DFT results

We ran r2SCAN, with faces that a learned potential relaxed and DFT didn't on Li2SO4 (lithium sulfate) (Fd-3m, No. 227) and found that its 5 nm particle formation energy from slabs optimized with a machine learning potential rather than DFT is -1.936 eV/atom.
When O24 Sr8 Ti7 (P-1, No. 2) is calculated with r2SCAN+U, with faces that a learned potential relaxed and DFT didn't, the 5 nm particle formation energy from slabs optimized with a machine learning potential rather than DFT is -3.143 eV/atom.
When Ba4IrO6 (R-3c) is calculated with r2SCAN+rVV10, with faces that a learned potential relaxed and DFT didn't, the 5 nm particle formation energy from slabs optimized with a machine learning potential rather than DFT is -2.322 eV/atom.
When B1 Ir2 Zn2 (P4/mbm, No. 127) (face: (0 0 1)) is calculated with PBEsol, with faces that a learned potential relaxed and DFT didn't, the 5 nm particle formation energy from slabs optimized with a machine learning potential rather than DFT is -0.009 eV/atom.
When sodalite-type tetracalcium trialuminate is calculated with r2SCAN, with faces that a learned potential relaxed and DFT didn't, the 5 nm particle formation energy from slabs optimized with a machine learning potential rather than DFT is -3.105 eV/atom.
When Ba2 Ga12 La5 Sr1 (R-3m, No. 166) is calculated with r2SCAN+rVV10, with faces that a learned potential relaxed and DFT didn't, the 5 nm particle formation energy from slabs optimized with a machine learning potential rather than DFT is -0.521 eV/atom.
When Cl2 La4 O4 Sn1 (I4/mmm, No. 139) is calculated with r2SCAN+rVV10, with faces that a learned potential relaxed and DFT didn't, the 5 nm particle formation energy from slabs optimized with a machine learning potential rather than DFT is -3.092 eV/atom.
We ran r2SCAN, with faces that a learned potential relaxed and DFT didn't on bixbyite aluminum oxide (face: (1 1 0)) and found that its 5 nm particle formation energy from slabs optimized with a machine learning potential rather than DFT is -3.162 eV/atom.
When ZnNi12O6(OH)10F4 (C2/m) is calculated with r2SCAN+U, with faces that a learned potential relaxed and DFT didn't, the 5 nm particle formation energy from slabs optimized with a machine learning potential rather than DFT is -1.318 eV/atom.
When C1 Ca1 Mn1 (P4/mmm, No. 123) is calculated with r2SCAN, with faces that a learned potential relaxed and DFT didn't, the 5 nm particle formation energy from slabs optimized with a machine learning potential rather than DFT is 0.224 eV/atom.
When Ru3 Ta1 (Pm-3m, No. 221) is calculated with PBEsol, with faces that a learned potential relaxed and DFT didn't, the 5 nm particle formation energy from slabs optimized with a machine learning potential rather than DFT is 0.181 eV/atom.
We ran r2SCAN, with faces that a learned potential relaxed and DFT didn't on K2TlIn9Ga6O24 (C2/m) and found that its 5 nm particle formation energy from slabs optimized with a machine learning potential rather than DFT is -1.764 eV/atom.
When MgPtO2(OH)2 (P63/m) is calculated with r2SCAN, with faces that a learned potential relaxed and DFT didn't, the 5 nm particle formation energy from slabs optimized with a machine learning potential rather than DFT is -1.307 eV/atom.
When B14 Mg6 O30 S1 (F23, No. 196) is calculated with r2SCAN, with faces that a learned potential relaxed and DFT didn't, the 5 nm particle formation energy from slabs optimized with a machine learning potential rather than DFT is -2.527 eV/atom.
We ran r2SCAN, with faces that a learned potential relaxed and DFT didn't on LaSi (lanthanum monosilicide) (Cmcm, No. 63) and found that its 5 nm particle formation energy from slabs optimized with a machine learning potential rather than DFT is -0.571 eV/atom.
When Ge1 N24 Sc27 (P4mm, No. 99) is calculated with r2SCAN, with faces that a learned potential relaxed and DFT didn't, the 5 nm particle formation energy from slabs optimized with a machine learning potential rather than DFT is -1.877 eV/atom.
When I1 O6 Rb3 Sr1 (R-3c, No. 167) is calculated with r2SCAN, with faces that a learned potential relaxed and DFT didn't, the 5 nm particle formation energy from slabs optimized with a machine learning potential rather than DFT is -1.499 eV/atom.
When C1 Mn2 (I4/m, No. 87) is calculated with r2SCAN, with faces that a learned potential relaxed and DFT didn't, the 5 nm particle formation energy from slabs optimized with a machine learning potential rather than DFT is 0.261 eV/atom.
We ran r2SCAN+U+rVV10, with faces that a learned potential relaxed and DFT didn't on Ca1 Ni4 O8 (P6_3/mmc, No. 194) and found that its 5 nm particle formation energy from slabs optimized with a machine learning potential rather than DFT is -1.124 eV/atom.
When Bi1 Na1 Ti1 (I4/mmm, No. 139) (face: (0 0 1)) is calculated with r2SCAN+rVV10, with faces that a learned potential relaxed and DFT didn't, the 5 nm particle formation energy from slabs optimized with a machine learning potential rather than DFT is -0.187 eV/atom.
When SnTe (tin(II) telluride) (Pnma, No. 62) is calculated with r2SCAN+rVV10, with faces that a learned potential relaxed and DFT didn't, the 5 nm particle formation energy from slabs optimized with a machine learning potential rather than DFT is -0.178 eV/atom.
We ran r2SCAN, with faces that a learned potential relaxed and DFT didn't on TaO2F (tantalum dioxyfluoride) (P4/mmm, No. 123) and found that its 5 nm particle formation energy from slabs optimized with a machine learning potential rather than DFT is -3.155 eV/atom.
We ran r2SCAN, with faces that a learned potential relaxed and DFT didn't on Gd1 S6 Sc1 Sr1 Zr1 (Pmc2_1, No. 26) and found that its 5 nm particle formation energy from slabs optimized with a machine learning potential rather than DFT is -2.008 eV/atom.
When Ag12 Te1 (P4/nmm, No. 129) is calculated with r2SCAN+rVV10, with faces that a learned potential relaxed and DFT didn't, the 5 nm particle formation energy from slabs optimized with a machine learning potential rather than DFT is 0.150 eV/atom.
We ran r2SCAN, with faces that a learned potential relaxed and DFT didn't on ScNb3O6 (P6322) and found that its 5 nm particle formation energy from slabs optimized with a machine learning potential rather than DFT is -2.744 eV/atom.
We ran r2SCAN+U+rVV10, with faces that a learned potential relaxed and DFT didn't on Li2 Ni5 O6 (P-3m1, No. 164) and found that its 5 nm particle formation energy from slabs optimized with a machine learning potential rather than DFT is -1.317 eV/atom.
When Hf1 S2 Se1 Sn1 (Pnma, No. 62) is calculated with r2SCAN+rVV10, with faces that a learned potential relaxed and DFT didn't, the 5 nm particle formation energy from slabs optimized with a machine learning potential rather than DFT is -1.189 eV/atom.
We ran r2SCAN+rVV10, with faces that a learned potential relaxed and DFT didn't on K2MgSiS4 (I-42m) and found that its 5 nm particle formation energy from slabs optimized with a machine learning potential rather than DFT is -1.301 eV/atom.
We ran r2SCAN+rVV10, with faces that a learned potential relaxed and DFT didn't on Be8 Se9 (Cm, No. 8) and found that its 5 nm particle formation energy from slabs optimized with a machine learning potential rather than DFT is -0.753 eV/atom.
When As3 Ba4 (I-43d, No. 220) (face: (1 0 0)) is calculated with PBEsol, with faces that a learned potential relaxed and DFT didn't, the 5 nm particle formation energy from slabs optimized with a machine learning potential rather than DFT is -0.964 eV/atom.
When Ca1 Ni1 Si1 (P4/nmm, No. 129) is calculated with r2SCAN, with faces that a learned potential relaxed and DFT didn't, the 5 nm particle formation energy from slabs optimized with a machine learning potential rather than DFT is -0.429 eV/atom.
When Co2 N1 Ni2 (Pmma, No. 51) is calculated with r2SCAN, with faces that a learned potential relaxed and DFT didn't, the 5 nm particle formation energy from slabs optimized with a machine learning potential rather than DFT is 0.227 eV/atom.